Simulation summary

With r2SCAN with HSE06 band edges, we obtain for a tungsten atom occupying an aluminum lattice site in cubic Ga3AlP4 (No. 215) (chemically ordered alloy) (remark: spin-orbit coupling matters here, and is left out; less sure for a partly filled d or f shell) a transition level ε(+/0) measured from the VBM of 1.18 eV, a transition level ε(+/0) measured down from the CBM of 1.10 eV, a transition level ε(0/-) measured from the VBM of 1.61 eV and a transition level ε(0/-) measured down from the CBM of 0.67 eV.
With hybrid DFT (HSE06), we obtain for the fluorine–lutetium complex (F_{O}–Lu_{Hf}) in monoclinic HfO2 (charge +1, spin 1/2, on the O site with 3 Hf at a mean 2.08 Å, about C1 symmetry, nucleus: O with 3 Hf at 2.04 to 2.16 Å, 2.83 Å from the atom with the most spin) a p-projected spin magnetization within the atom's PAW sphere of 0.033 electrons.
With TASK, we obtain for H interstitial near the SiO2–Si(111) interface (on the a-SiO2 side, 3.4 Å from interface 1, bonds: 1 O at charge +1, 1 Si at charge -1) (remark: one site in one model; includes a wider rearrangement of the stack; its rebonding leaves an atom further out short of a bond; the same calculation in HSE06 missed its lab check) an E(+1/-1) − EV, with EV of Si of 0.69 eV.
Calculations on an N atom (bonded to 2 C and Si, and to Al of the surface) of intact adsorbed SiMe2(NMe2)2 on clean Al(111) surface (θ = 0.91 nm⁻²) with r2SCAN on r2SCAN+rVV10 geometries yield a Bader charge on N in the ground state of -1.57 e.
With DFT (r2SCAN), we obtain for interstitial Sb in BN (F-43m) (in the lowest form on its migration path) (remark: a rival form or path lies close; not checked against measurements) a lowest principal elastic dipole moment at charge -1 and EF = Ev (positive sign: defect expands the lattice) of 48.0 eV, an elastic dipole P_mid (intermediate eigenvalue, positive for outward expansion of the crystal), charge -1, EF = VBM of 68.3 eV and an elastic dipole tensor, max. principal value (q = -1, EF at VBM, > 0 for expansion) of 101.5 eV.
Calculations on a free-standing (111) slab of polar orthorhombic (Pca21) ZrO2 with 6 cation layers (polar axis c, 1 × (OH⁻ on +P face, H⁺ on −P face) per 46 Å² cell, 2 Y on Zr sites and 1 O vacancy per cell, dopants in the outermost cation plane on the negative side) with r2SCAN+rVV10 (remark: not checked against measurements; includes a lasting rearrangement of the host) yield a mean bond-vector displacement upon doping in cation plane 1, counted from the positive polarization face of 0.00 Å, a mean bond-vector displacement upon doping in cation plane 2, counted from the positive polarization face of 0.00 Å, a mean bond-vector displacement upon doping in cation plane 3, counted from the positive polarization face of 0.01 Å, a mean bond-vector displacement upon doping in cation plane 4, counted from the positive polarization face of 0.02 Å, a mean bond-vector displacement upon doping in cation plane 5, counted from the positive polarization face of 0.11 Å and a mean bond-vector displacement upon doping in cation plane 6, counted from the positive polarization face of 0.63 Å.
Calculations on interstitial calcium in anatase TiO2 (No. 141) (lowest-energy state along the hop path) with DFT (PBEsol) (remark: a rival form or path lies close; not checked against measurements) yield a relaxation volume ΔV_rel of the +2 charge state, Fermi energy at the valence band edge of 15.2 Å^3 and a relaxation volume in charge state +2 with the Fermi level at the conduction band minimum of 12.8 Å^3.
Calculations on a C atom (in a molecule with no bond to the surface; bonded to 3 C and Ru; one of 2 alike) of intact adsorbed Ru(EtCp)2 on β-Si3N4(0001) slab terminated by 6.0 NH2 and 6.0 NH per square nanometer of surface (θ = 0.67 nm⁻²) with r2SCAN ΔSCF on r2SCAN+rVV10 geometries (remark: not checked against measurements) yield a core-level C 1s binding-energy shift (relative to C bonded to 3 C and Ru in gaseous Ru(EtCp)2) of -0.86 eV, an initial-state part of the C 1s shift (relative to C bonded to 3 C and Ru in gaseous Ru(EtCp)2) of -0.14 eV and a final-state (screening) part of the C 1s shift (relative to C bonded to 3 C and Ru in gaseous Ru(EtCp)2) of -0.72 eV.
Calculations on one H2 molecule in Sc2O3 in the amorphous state (static, min.-energy site, 1 cell, d(center–nearest atom) = 2.11 Å in pristine glass, min. contact d(H···O) = 2.06 Å) with r2SCAN+rVV10 (remark: a learned potential made the glass; bonds of the glass change; for the intact gas, which may also react with the glass) yield a net Bader charge on the molecule of -0.04 e, a bond distance within the molecule of 0.757 Å, a maximum displacement magnitude among the glass matrix atoms of 1.00 Å, a ΔE_strain of the amorphous host of 0.14 eV and a residual network strain energy once the penetrant is removed of 0.08 eV.
With RPBE//rev-vdW-DF2, we obtain for the reaction Mo((CH3)3CN)2Cl2* → Mo(CH3C(CH2)(CH3)N)((CH3)3CN)Cl2* + H* on Mo(110) precovered with 11.4 H per nm² (1.75 nm² cell) a transition-state energy relative to the adsorbed reactant of 1.04 eV, an apparent activation barrier, referenced to the gas-phase reactant of 0.16 eV and a transition-state energy relative to that on the clean surface, both referenced to the gas phase of 1.62 eV.
With transition-state theory on rev-vdW-DF2, we obtain for an isolated Sn adatom on H-terminated Si(100)-(2×1) (one H per dimer atom) (remark: the same calculation in r2SCAN+rVV10 missed its lab check on barriers; assumes that the spin changes freely along the path; the prefactor is assumed, and may be tenfold off) a single-path hopping rate in the most favourable direction at 25 °C of 3.6e-15 s⁻¹, a single-path hopping rate in the most favourable direction at 100 °C of 1.4e-09 s⁻¹, a single-path hopping rate in the most favourable direction at 250 °C of 0.0033 s⁻¹ and a single-path hopping rate in the most favourable direction at 400 °C of 12 s⁻¹.
With r2SCAN on HSE06 geometries, we obtain for the chlorine–niobium complex (Cl_{O}–Nb_{Zr}) in monoclinic ZrO2 (charge 0, spin 1, on the O site with 3 Zr at a mean 2.09 Å, about C1 symmetry, nucleus: Zr with 6 O at 2.04 to 2.26 Å and 1 Cl at 2.62 Å, 3.6 Å from the atom with the most spin) (remark: hardly checked against measurements for such a metal; the isotropic part is numerically unsure by about 3 MHz; the isotropic part lacks core polarization; in a test radical the isotropic part was over 25% off the all-electron value) a ⁹¹Zr Fermi contact term A_iso of -3.91 MHz.